Crystal; Space group; Case; Functional; Result; experiment
monoclinic ordered Zr₀.₅Ti₀.₅VN₂; P2/m, no. 10; -; MACE-MPA-0 (machine-learned potential); minimum optical phonon frequency ω_min at the Γ point (imaginary modes negative) -94.61 cm-1; -
SrMgS2; R-3m; +2% uniaxial strain along [11-20]; DFT (PBE); minimum optical phonon frequency ω_min at the Γ point (imaginary modes negative) 120.1 cm-1; -
orthorhombic W₂MoO₉; Cmmm, no. 65; -; DFT (PBEsol); minimum optical phonon frequency ω_min at the Γ point (imaginary modes negative) -397.2 cm-1; -
Li2TiF6; P42/mnm; -4.5% biaxial strain in the (001) plane, other dimensions held; DFT (PBEsol); minimum optical phonon frequency ω_min at the Γ point (imaginary modes negative) 18.41 cm-1; -
orthorhombic TaWN₂; Pmm2, no. 25; +1% (010) biaxial strain; PET-OMat-S (machine-learned potential); minimum optical phonon frequency ω_min at the Γ point (imaginary modes negative) 141.0 cm-1; -
wurtzite CdSe; P6₃mc, no. 186; -1.6% (0001) biaxial strain; bond-order (force field); minimum optical phonon frequency ω_min at the Γ point (imaginary modes negative) 55.24 cm-1; -
WPCl; -; two-dimensional structure; DFT (PBE); minimum optical phonon frequency ω_min at the Γ point (imaginary modes negative) 207.3 cm-1; -
hexagonal VNb₂CN₂; P6̄m2, no. 187; -; MACE-MPA-0 (machine-learned potential); minimum optical phonon frequency ω_min at the Γ point (imaginary modes negative) 101.7 cm-1; -
rhombohedral KNO₃; R3m, no. 160; +1% [11̄00] uniaxial strain; DFT (PBE); "minimum optical phonon frequency ω_min at the Γ point (imaginary modes negative) 70.45 cm-1; mean high-frequency relative permittivity 2.131; isotropically averaged refractive index n(λ → ∞) 1.460"; unstrained KNO3 (Pnma): refractive index = 1.335 (at 589 nm, lower of two listed indices)
hexagonal K₅LiSe₃; P6̄2m, no. 189; -; DFT (PBEsol); minimum optical phonon frequency ω_min at the Γ point (imaginary modes negative) 32.57 cm-1; -
orthorhombic AuIn₃; Immm, no. 71; -; DFT (PBEsol); minimum optical phonon frequency ω_min at the Γ point (imaginary modes negative) 17.26 cm-1; -
CuAu-ordered Ga2PAs; P-4m2; -; GFN1-xTB (tight binding); minimum optical phonon frequency ω_min at the Γ point (imaginary modes negative) 75.24 cm-1; -